Computed values

Crystal	Symmetry	System	expt.	Method	Remark	Result
In₃Ga₅Se₄S₄	P3m1	I incorporated on the Se sublattice (ISe) (site 4 of 4), 1 in every 12 substituted	-	DFT-LDA	doubtful: it includes the strain energy of another functional's geometry	substitutional energy 1.11 eV
ferroelectric lithium niobate	R3c	-	optical gap = 3.72 eV (single crystal, nominally pure, congruent composition (Li-deficient), optical transmission edge)	vdW-DF3-opt2	-	calculated widest band gap in the vicinity of the Fermi level 3.585 eV; calculated highest occupied to lowest unoccupied eigenvalue gap 3.585 eV
Ta5Mo4Ni	P4/mmm	(110) surface, 6.8 Å film	-	BEEF-vdW	doubtful: it includes the strain energy of another functional's geometry	surface energy 2.76 J/m²
AgCuS₆	C2/m	nanosheet, layer count 1	-	rVV10	-	calculated band gap 0.00 eV
In₂Ga₃As₃Sb₂	Cm	Ge incorporated on the As sublattice (GeAs) (site 1 of 3), 1 in every 9 substituted	-	GAM	doubtful	substitutional energy 0.85 eV
K₃Au₃As₂	R3̄m	neutral Au-on-As antisite defect (AuAs), 32-atom supercell	-	hybrid DFT (HSE06)	-	calculated widest band gap in the vicinity of the Fermi level 1.038 eV; calculated highest occupied to lowest unoccupied eigenvalue gap 1.038 eV
Y₃PdPtCd₄	Cm	-	-	DFT (PBEsol)	-	ΔEf -0.60 eV/atom
BaPbFeNbO₆	F4̄3m	-	-	PBEsol+DMFT	-	maximum long-time d-shell magnetic moment in the paramagnetic phase 4.689 μ_B; largest unscreened (instantaneous) d-shell local moment 4.719 μ_B
W (tungsten)	Pm3̄n	Zn on a lattice site (ZnW) (12-fold site), 1 in every 32 substituted	-	r2SCAN+SOC	-	average DOS within approximately ±0.4 eV of the Fermi level 0.397 states/eV per atom
WCr	P4/nmm	(001) face, 18.0-Å-thick slab	-	DFT (PBEsol)	-	average DOS within approximately ±0.2 eV of the Fermi level 0.907 states/eV per atom
CoCu₂	P2/m	-	-	MEAM (force field)	-	lowest zone-centre optic mode frequency (negative when imaginary) 104.1 cm-1
Pt2Ni	I4/mmm	(001) surface, 22.0 Å film	-	DFT (PBEsol)	-	magnetic moment 0.48 μB/atom
CaLaNi₄Ge₂	P6̄m2	(112̄0) face, 4.1-Å-thick slab	-	hybrid DFT (HSE06)	-	electron work function 3.46 eV
W₂TiMoTe₈	Pmm2	neutral Cu interstitial (Cuᵢ), 24-atom supercell	-	hybrid DFT (HSE06)	-	average DOS within approximately ±0.4 eV of the Fermi level 0.182 states/eV per atom
V₂MoFe	P4/mmm	Co incorporated on the Fe sublattice (Co_Fe), 1 in every 8 substituted	-	DFT (r2SCAN)	doubtful: the cells may be in different spin or electronic states, so their differences needn't come from the stated change	unit cell dimension a 4.209 Å; c 3.033 Å; average bond length at the dopant site (8 nearest neighbors) 2.590 Å; change in cell volume per atom 3.886 %
CaIr₂Ge₂	I4/mmm	Pt incorporated on the Ir sublattice (PtIr), 1 in every 10 substituted	-	DFT (r2SCAN)	-	average DOS within approximately ±0.4 eV of the Fermi level 0.278 states/eV per atom
Pd₂Cu₁₃	P1̄	-	-	r2SCAN+SOC	-	average DOS within approximately ±0.4 eV of the Fermi level 0.302 states/eV per atom
MgTe₂ (magnesium ditelluride)	Pnnm	(010) face, 7.0-Å-thick slab	-	HISS+SOC	-	calculated band gap 1.71 eV
Ti₃Ta₂C₄	C2/m	(001) face, 19.6-Å-thick slab	-	DFT (r2SCAN)	-	average DOS within approximately ±0.2 eV of the Fermi level 0.417 states/eV per atom
MnFe₂Ni	R3̄m	(112̄0) face, 7.3-Å-thick slab	-	DFT (PBEsol)	doubtful	magnetic moment 1.29 μB/atom
Al5P2As2Sb	R3m	(11-20) surface, 8.0 Å film	-	DFT-LDA	-	CBM depth below vacuum 4.36 eV
BaIrGaO₆	P312	-	-	DFT (r2SCAN)	-	unit cell dimension a 5.206 Å; c 5.630 Å; ρ 6.223 g/cm^3; mean nearest-neighbour (NN) spacing 1.993 Å; shortest interatomic distance 1.894 Å
BaGaSnSb₃	P2₁/m	-	-	MS2	doubtful: it includes the strain energy of another functional's geometry	ΔEf -0.34 eV/atom
Hf₃Si₂	-	slab model of the (101) surface, t ≈ 8 Å, outermost Hf atoms replaced with Ti	-	hybrid DFT (HSE06)	-	average DOS within approximately ±0.2 eV of the Fermi level 0.540 states/eV per atom
LaPdSn₂	Cmcm	(100) face, 4.5-Å-thick slab	-	MACE-MPA-0 (machine-learned potential)	-	surface energy 0.75 J/m²
Sc₂Pd₄ZnIn	R3̄m	Hf incorporated on the Sc sublattice (HfSc), 1 in every 8 substituted	-	DFT (r2SCAN)	-	unit cell dimension a 4.542 Å; c 22.34 Å; average bond length at the dopant site (14 nearest neighbors) 2.964 Å; change in cell volume per atom 0.193 %
A15 V₃Au	Pm3̄n	Lu incorporated on the Au sublattice (Lu_Au), Lu doping level: 25%	-	r2SCAN-L	-	average DOS within approximately ±0.4 eV of the Fermi level 1.311 states/eV per atom
Ca₄Co₃NiO₄	Fmmm	-	-	DFT (PBEsol)	-	average DOS within approximately ±0.4 eV of the Fermi level 0.487 states/eV per atom; spin polarisation in the vicinity of the Fermi level -80.35 %; maximum spin magnetic moment on a single atom 1.054 μ_B; ΔE_mix vs. P42/mmc CaNiO and P42/mmc CaCoO 10.10 meV atom⁻¹
Co2NiCu	P3m1	(11-20) surface, 4.9 Å film	-	DFT (r2SCAN)	-	electron work function 4.45 eV
BaRh2Zn2	I4/mmm	La substituting for Ba, 1 in 5	-	DFT (PBEsol)	-	average DOS within approximately ±0.4 eV of the Fermi level 0.463 states/eV per atom
CdSnSeTe	R3m	sheet, 3 layers	-	rev-vdW-DF2	doubtful	electron work function 4.71 eV
Zr₂ZnIn	-	slab model of the (100) surface, thickness ≈ 11 Å, indexed as {110} in the underlying tetragonal cell, Cd substituted for the outermost In	-	DFT (r2SCAN)	-	average DOS within approximately ±0.2 eV of the Fermi level 1.087 states/eV per atom